ωB97M-V/SMD//B3LYP-D4 run on the aqueous cleavage of the Nb-O bond of NbO(OH)2-ONbO(OH)2 (a cluster model of Nb2O5) by acid hydrolysis with H3O⁺, 3 further explicit waters, etchant at 1 mol/L, hydrolysis (remark: this method missed its lab check; includes the metal's uptake of water; the metal may hold too few waters; forms with a further bridge, which can be much lower, were left out) finished: Gibbs energy of the reactant complex relative to the separated reactants (25 °C) = -18.8 kJ/mol, Gibbs energy of the product complex relative to the separated reactants (25 °C) = 34.7 kJ/mol
LC-ωPBE-D3(BJ)/SMD//B3LYP-D4 run on aqueous oxidation of the Si-Si bond of SiH-Si at a corner of a ten-atom cage cut from silicon and capped with H, as on a (111) face (a cluster model of silicon) by H2O2, 3 extra explicit waters, c(etchant) = 1 mol/L, oxidation in one step (remark: this method missed its lab check) finished: Gibbs energy of the reactant complex relative to the separated reactants (25 °C) = 29.1 kJ/mol, Gibbs energy of the transition state relative to the separated reactants (2 Si-O bonds form, Si-Si breaks and O-O breaks, 25 °C) = 139.3 kJ/mol, Gibbs energy of the product complex relative to the separated reactants (25 °C) = -428.6 kJ/mol
r2SCAN-D4/SMD//B3LYP-D4 run on aqueous cleavage of the Ge-Si bond of Ge(OSiH3)3-SiH3 (a cluster model of SiGe under its native oxide) by F⁻, with 3 extra explicit water molecules and 1 M etchant, via an associative route (remark: this method missed its lab check) finished: Gibbs energy of the reactant complex relative to the separated reactants (25 °C) = 29.0 kJ/mol, Gibbs energy of the intermediate relative to the separated reactants (adduct, 25 °C) = 7.0 kJ/mol, Gibbs energy of the second transition state relative to the separated reactants (Ge-O forms, Ge-Si breaks and H transfer, 25 °C) = 146.3 kJ/mol, Gibbs energy of the product complex relative to the separated reactants (25 °C) = -16.8 kJ/mol
r2SCAN-D4/SMD//B3LYP-D4 run on aqueous-phase reaction SiH(GeH3)(SiH3)-SiH3 + HF2⁻ (Si–Si cleavage, SiGe cluster model), with 3 extra explicit water molecules and 1 M etchant, via an associative route (remark: this method missed its lab check) finished: Gibbs energy of the reactant complex relative to the separated reactants (25 °C) = 30.5 kJ/mol, Gibbs energy of the first transition state relative to the separated reactants (Si-F forms, 25 °C) = 62.4 kJ/mol, Gibbs energy of the intermediate relative to the separated reactants (adduct, 25 °C) = 55.3 kJ/mol, Gibbs energy of the second transition state relative to the separated reactants (Si-Si breaks and 2 H transfers, 25 °C) = 116.7 kJ/mol, Gibbs energy of the product complex relative to the separated reactants (25 °C) = -32.5 kJ/mol
LC-ωPBE-D3(BJ)/SMD//B3LYP-D4 run on HF-mediated Si–O bond scission in the SiO2 model cluster Si(OSiH3)(OH)2-OH in water, with 3 extra explicit water molecules and 1 M etchant, via an associative route (remark: this method missed its lab check) finished: Gibbs energy of the reactant complex relative to the separated reactants (25 °C) = 17.6 kJ/mol, Gibbs energy of the first transition state relative to the separated reactants (Si-F forms and 2 H transfers, 25 °C) = 56.9 kJ/mol, Gibbs energy of the first intermediate relative to the separated reactants (adduct, 25 °C) = 44.7 kJ/mol, Gibbs energy of the second transition state relative to the separated reactants (H transfer, 25 °C) = 47.7 kJ/mol, Gibbs energy of the second intermediate relative to the separated reactants (adduct, 25 °C) = 20.1 kJ/mol, Gibbs energy of the third intermediate relative to the separated reactants (adduct, 25 °C) = 22.0 kJ/mol
ωB97M-V/SMD//B3LYP-D4 run on aqueous oxidation of the Si-H bond of Si(OSiH3)2(SiH3)-H (a cluster model of silicon's native oxide) by HO2⁻, microsolvated by 3 additional H2O, c(etchant) = 1 mol/L, oxidation in multiple steps (remark: this method missed its lab check) finished: Gibbs energy of the reactant complex relative to the separated reactants (25 °C) = 27.5 kJ/mol, Gibbs energy of the intermediate relative to the separated reactants (adduct, 25 °C) = -8.7 kJ/mol, Gibbs energy of the second transition state relative to the separated reactants (H-O forms, Si-H breaks, O-O breaks and H transfer, 25 °C) = 48.4 kJ/mol, Gibbs energy of the product complex relative to the separated reactants (25 °C) = -468.3 kJ/mol
LC-ωPBE-D3(BJ)/SMD//B3LYP-D4 run on aqueous cleavage of the Si-O bond of Si(OH)-O at a corner of the cage Si4O6, whose other corners bear H (a cluster model of SiO2) by acid hydrolysis with H3O⁺, with 3 extra explicit water molecules and 1 M etchant, via an associative route (remark: this method missed its lab check; probably too high, as the hydronium must stay beside the bond) finished: Gibbs energy of the reactant complex relative to the separated reactants (25 °C) = 32.5 kJ/mol, Gibbs energy of the first transition state relative to the separated reactants (Si-O forms, 25 °C) = 72.1 kJ/mol, Gibbs energy of the intermediate relative to the separated reactants (adduct, 25 °C) = 57.5 kJ/mol, Gibbs energy of the second transition state relative to the separated reactants (Si-O breaks and 2 H transfers, 25 °C) = 66.3 kJ/mol, Gibbs energy of the product complex relative to the separated reactants (25 °C) = -21.5 kJ/mol
DLPNO-CCSD(T)/CBS//B3LYP-D4 plus ωB97M-V/SMD solvation run on Si–Cl cleavage reaction of SiCl(OH)2-Cl with OH⁻ in water, 3 extra explicit H2O, [etchant] = 1 M, direct route, no adduct (remark: this method missed its lab check) finished: Gibbs energy of the reactant complex relative to the separated reactants (25 °C) = -42.1 kJ/mol, Gibbs energy of the transition state relative to the separated reactants (Si-O forms, Si-Cl breaks and 3 H transfers, 25 °C) = 9.4 kJ/mol, Gibbs energy of the product complex relative to the separated reactants (25 °C) = -130.4 kJ/mol
ωB97M-V/SMD//B3LYP-D4 run on HCl-mediated In–N bond scission in the InN model cluster In(OH)F(H2O)-NHIn(OH)2(H2O) in water, with 3 extra waters treated explicitly, 1 mol L⁻¹ preassembled etchant, metal first coordinates the incoming group (remark: this method missed its lab check; includes the metal's uptake of water; the metal may hold too few waters; forms with a further bridge, which can be much lower, were left out) finished: Gibbs energy of the reactant complex relative to the separated reactants (25 °C) = -82.8 kJ/mol, Gibbs energy of the first transition state relative to the separated reactants (In-Cl forms, 25 °C) = -49.8 kJ/mol, Gibbs energy of the intermediate relative to the separated reactants (with the bond whole and a new group other than water on the metal, 25 °C) = -98.5 kJ/mol, Gibbs energy of the second transition state relative to the separated reactants (In-N breaks, 25 °C) = -29.4 kJ/mol, Gibbs energy of the product complex relative to the separated reactants (25 °C) = -86.6 kJ/mol
PBE0-D3(BJ)/SMD//B3LYP-D4 run on Si–H bond cleavage in SiHF2-H by HF in aqueous solution, with 3 extra explicit water molecules and 1 M etchant, via an associative route (remark: this method missed its lab check) finished: Gibbs energy of the reactant complex relative to the separated reactants (25 °C) = 25.3 kJ/mol, Gibbs energy of the first transition state relative to the separated reactants (Si-F forms and 2 H transfers, 25 °C) = 27.6 kJ/mol, Gibbs energy of the intermediate relative to the separated reactants (adduct, 25 °C) = 9.4 kJ/mol, Gibbs energy of the second transition state relative to the separated reactants (Si-H breaks and H transfer, 25 °C) = 50.5 kJ/mol, Gibbs energy of the product complex relative to the separated reactants (25 °C) = -69.9 kJ/mol
PBE0-D3(BJ)/SMD//B3LYP-D4 run on H2SO4-promoted aqueous-phase hydrolysis of the Si-O linkage in the Si(OH)2F-OSi(OH)3 cluster representing SiO2, 3 extra explicit H2O, [preassociated etchant] = 1 M, associative mechanism (remark: this method missed its lab check) finished: Gibbs energy of the reactant complex relative to the separated reactants (25 °C) = -2.8 kJ/mol, Gibbs energy of the first transition state relative to the separated reactants (Si-O forms, 25 °C) = 53.2 kJ/mol, Gibbs energy of the first intermediate relative to the separated reactants (adduct, 25 °C) = 40.8 kJ/mol, Gibbs energy of the second transition state relative to the separated reactants (H transfer, 25 °C) = 56.4 kJ/mol, Gibbs energy of the second intermediate relative to the separated reactants (adduct, 25 °C) = 48.3 kJ/mol, Gibbs energy of the third transition state relative to the separated reactants (H transfer, 25 °C) = 53.0 kJ/mol
r2SCAN-D4/SMD//B3LYP-D4 run on hydrolytic cleavage of the scandium–oxygen bond of the Sc2O3 model compound Sc(OH)2(H2O)-OSc(OH)2(H2O) by H2O in an aqueous medium, pure-water hydrolysis, 3 explicit water molecules added (remark: this method missed its lab check; includes the metal's uptake of water; the metal may hold too few waters; forms with a further bridge, which can be much lower, were left out) finished: Gibbs energy of the reactant complex relative to the separated reactants (25 °C) = -52.7 kJ/mol, Gibbs energy of the transition state relative to the separated reactants (Sc-O breaks, 25 °C) = -14.6 kJ/mol, Gibbs energy of the product complex relative to the separated reactants (25 °C) = -36.5 kJ/mol